Computed values

Formula  System  Functional  Remark  Enthalpy of reaction at 298 K [eV]
reaction MoH2(EtCp)2(g) + 2 NH3(g) → Mo(s) + 6 C2H4(g) + 2 HCN(g)  -  CCSD(T) with measured sublimation enthalpies  -  5.26
the reaction Ru(CH2CHCHCH2)(PhEt)(g) + 8 CH3OH(g) → Ru(s) + 8 CO(g) + 12 CH4(g)  PhEt: ethylbenzene  ωB97M-V with measured sublimation enthalpies  this method missed its lab check  -4.12
the reaction Rh(C2H4)2(acac)(g) → Rh(s) + 2 C2H4(g) + 3/2 C2H2(g) + 2 CO(g) + 2 H2(g)  acac: acetylacetonate  ωB97M(2) with measured sublimation enthalpies  the same calculation in ωB97M-V missed its lab check  5.31
reaction 4 Al(CH3CH(CH2)CH3)3(g) + 1/2 [RhCl3]2(g) → RhAl(s) + 3 Al(CH3CH(CH2)CH3)2Cl(g) + 6 CH3C(CH2)CH3(g) + 3 H2(g)  -  ωB97M-V with measured sublimation enthalpies and rev-vdW-DF2's formation energy of the solid  this method missed its lab check  -4.24
process that consumes Ir(CH2CHCH2)3(g) and 9 O2(g) and evolves 9 CO2(g) and 15/2 H2(g) per atom of solid iridium deposited  -  CCSD(T) with measured sublimation enthalpies  -  -39.22
the reaction 1/2 [NiCl2]2(g) + 5/2 SiH3N(CH3)2(g) → NiSi2(s) + 1/2 SiCl4(g) + 5/2 HN(CH3)2(g) + 5/2 H2(g)  -  ωB97M-V with measured sublimation enthalpies and rev-vdW-DF2's formation energy of the solid  this method missed its lab check  -2.67
reaction Mo(C6H6)2(g) + 2 SiH3CH3(g) → MoSi2(s) + 2 C6H6(g) + C2H2(g) + 5 H2(g)  -  ωB97M-V with measured sublimation enthalpies and rev-vdW-DF2's formation energy of the solid  this method missed its lab check  -0.13
reaction Ti(C6H6)2(g) + 3 AlH3(N(CH3)3)(g) → Al3Ti(s) + C6H6(g) + 3 N(CH3)3(g) + 9/4 C2H4(g) + 3/2 CH4(g)  -  ωB97M-V with measured sublimation enthalpies and rev-vdW-DF2's formation energy of the solid  this method missed its lab check  -2.79